{"formula": "bare W(100) surface", "case": "one impact of a neutral 8 eV He atom, incident along the normal, on a line that passes 1.86 Å from W at the top and 1.99 Å from W at the top, slab at 0 K, depths below the host's highest atom, negative above it", "xc": "r2SCAN molecular dynamics", "remark": "one trajectory, not a mean", "lattice kinetic energy of the slab at time 0.7 fs [eV]": 0.00, "lattice kinetic energy of the slab at time 4 fs [eV]": 0.00, "lattice kinetic energy of the slab at time 7.4 fs [eV]": 0.00, "lattice kinetic energy of the slab at time 10.9 fs [eV]": 0.00, "lattice kinetic energy of the slab at time 14.7 fs [eV]": 0.01, "lattice kinetic energy of the slab at time 19.3 fs [eV]": 0.04}
{"formula": "bare Pt(111) surface", "case": "one impact of a neutral 4 eV Xe atom, incident at 45° from the normal, on a line that passes 0.88 Å from Pt at the top and 1.29 Å from Pt at the top, slab at 0 K, depths below the host's highest atom, negative above it", "xc": "r2SCAN molecular dynamics", "remark": "one trajectory, not a mean", "lattice kinetic energy of the slab at time 401.2 fs [eV]": 0.88}
{"formula": "initially clean buckled-dimer Si(100)-p(2×2) with 10.2 Cl atoms added per nm²", "case": "one impact of a neutral 25 eV Ar atom, incident along the normal, aimed at a point 0.1 Å from the middle of the widest gap between the top atoms, on a line that passes 0.29 Å from Cl 1.1 Å below the top and 0.60 Å from Si 3.0 Å below the top, slab at 0 K, depths below the host's highest atom, negative above it", "xc": "r2SCAN molecular dynamics", "remark": "one trajectory, not a mean", "lattice kinetic energy of the slab at time 60.1 fs [eV]": 16.59, "lattice kinetic energy of the slab at time 91.1 fs [eV]": 11.72, "lattice kinetic energy of the slab at time 164.9 fs [eV]": 8.05, "lattice kinetic energy of the slab at time 200.9 fs [eV]": 7.25, "lattice kinetic energy of the slab at time 236.9 fs [eV]": 8.46, "lattice kinetic energy of the slab at time 308.9 fs [eV]": 7.04}
{"formula": "rearranged form of amorphous SiO2 with F", "case": "one impact of a neutral 25 eV H atom, incident along the normal, aimed at a point 0.1 Å from the highest Si atom, on a line that passes 0.89 Å from F 0.8 Å above the top and 0.10 Å from Si 0.4 Å below the top, slab at 0 K, depths below the host's highest atom, negative above it", "xc": "r2SCAN molecular dynamics", "remark": "one trajectory, not a mean; a learned potential made the glass", "lattice kinetic energy of the slab at time 5.6 fs [eV]": 0.88, "lattice kinetic energy of the slab at time 6.4 fs [eV]": 1.85, "lattice kinetic energy of the slab at time 7.4 fs [eV]": 1.95, "lattice kinetic energy of the slab at time 8.4 fs [eV]": 1.77, "lattice kinetic energy of the slab at time 9.3 fs [eV]": 1.55, "lattice kinetic energy of the slab at time 10.3 fs [eV]": 1.32}
{"formula": "monolayer of MoS2", "case": "one impact of a neutral 25 eV Ar atom, incident along the normal, aimed at a point 0.1 Å from the middle of the widest gap between the top atoms, on a line that passes 1.73 Å from S at the top and 1.87 Å from S at the top, slab at 0 K, depths below the host's highest atom, negative above it", "xc": "r2SCAN molecular dynamics", "remark": "one trajectory, not a mean", "lattice kinetic energy of the slab at time 1.2 fs [eV]": 0.00, "lattice kinetic energy of the slab at time 7.1 fs [eV]": 0.00, "lattice kinetic energy of the slab at time 13.1 fs [eV]": 0.01, "lattice kinetic energy of the slab at time 19.3 fs [eV]": 0.20, "lattice kinetic energy of the slab at time 26.5 fs [eV]": 1.67, "lattice kinetic energy of the slab at time 39.1 fs [eV]": 4.79}
{"formula": "graphite(0001) surface", "case": "one impact of a neutral 30 eV Ar atom, incident along the normal, on a line that passes 0.70 Å from C at the top and 0.72 Å from C at the top, slab at 0 K, depths below the host's highest atom, negative above it", "xc": "r2SCAN molecular dynamics", "remark": "one trajectory, not a mean", "lattice kinetic energy of the slab at time 239.3 fs [eV]": 10.28}
{"formula": "fluorinated monoclinic HfO2(-111), with 18.3 F per nm²", "case": "one impact of a neutral 15 eV Ar atom, incident along the normal, aimed at a point 0.1 Å from the middle of the widest gap between the top atoms, on a line that passes 1.73 Å from F 1.0 Å above the top and 1.85 Å from F 0.3 Å above the top, slab at 0 K, depths below the host's highest atom, negative above it", "xc": "r2SCAN molecular dynamics", "remark": "the total energy wasn't well conserved; one trajectory, not a mean", "lattice kinetic energy of the slab at time 51.5 fs [eV]": 5.13, "lattice kinetic energy of the slab at time 64.5 fs [eV]": 5.34, "lattice kinetic energy of the slab at time 77.5 fs [eV]": 4.04, "lattice kinetic energy of the slab at time 90.4 fs [eV]": 4.26, "lattice kinetic energy of the slab at time 103.3 fs [eV]": 3.52, "lattice kinetic energy of the slab at time 144.5 fs [eV]": 4.66}
{"formula": "bare Si0.5Ge0.5(100), with buckled dimers (p(2×2))", "case": "one impact of a neutral 25 eV Ar atom, incident along the normal, aimed at a point 0.1 Å from the highest atom, which is Ge, on a line that passes 0.09 Å from Ge at the top and 1.84 Å from Ge 1.7 Å below the top, slab at 0 K, depths below the host's highest atom, negative above it", "xc": "r2SCAN molecular dynamics", "remark": "one trajectory, not a mean", "lattice kinetic energy of the slab at time 54.6 fs [eV]": 20.96, "lattice kinetic energy of the slab at time 96.2 fs [eV]": 12.56, "lattice kinetic energy of the slab at time 515.4 fs [eV]": 3.57}
{"formula": "bare Cu(111) surface", "case": "one impact of a neutral 25 eV H atom, incident along the normal, aimed at a point 0.1 Å from the highest Cu atom, on a line that passes 0.10 Å from Cu at the top and 1.36 Å from Cu 2.1 Å below the top, slab at 0 K, depths below the host's highest atom, negative above it", "xc": "r2SCAN molecular dynamics", "remark": "the pseudopotentials make the closest collision's repulsion too high; one trajectory, not a mean; leaves out the loss to the electrons, which may be larger", "lattice kinetic energy of the slab at time 0.1 fs [eV]": 0.00, "lattice kinetic energy of the slab at time 1 fs [eV]": 0.00, "lattice kinetic energy of the slab at time 1.9 fs [eV]": 0.00, "lattice kinetic energy of the slab at time 2.8 fs [eV]": 0.00, "lattice kinetic energy of the slab at time 3.4 fs [eV]": 0.34, "lattice kinetic energy of the slab at time 4.4 fs [eV]": 1.46}
{"formula": "bare Ru(0001) surface", "case": "one impact of a neutral 15 eV Ar atom, incident along the normal, aimed at a point 0.1 Å from the highest Ru atom, on a line that passes 0.10 Å from Ru at the top and 1.48 Å from Ru 2.0 Å below the top, slab at 0 K, depths below the host's highest atom, negative above it", "xc": "r2SCAN molecular dynamics", "remark": "one trajectory, not a mean", "lattice kinetic energy of the slab at time 68.9 fs [eV]": 4.91, "lattice kinetic energy of the slab at time 82.5 fs [eV]": 4.52, "lattice kinetic energy of the slab at time 125.5 fs [eV]": 3.37}
{"formula": "bare Mo(110) surface", "case": "one impact of a neutral 15 eV Ar atom, incident along the normal, aimed at a point 0.1 Å from the middle of the widest gap between the top atoms, on a line that passes 1.56 Å from Mo at the top and 1.72 Å from Mo at the top, slab at 0 K, depths below the host's highest atom, negative above it", "xc": "r2SCAN molecular dynamics", "remark": "one trajectory, not a mean", "lattice kinetic energy of the slab at time 49.9 fs [eV]": 4.58, "lattice kinetic energy of the slab at time 77.5 fs [eV]": 5.26, "lattice kinetic energy of the slab at time 96.1 fs [eV]": 4.23, "lattice kinetic energy of the slab at time 113.1 fs [eV]": 3.72, "lattice kinetic energy of the slab at time 129.8 fs [eV]": 2.72, "lattice kinetic energy of the slab at time 146.4 fs [eV]": 2.66}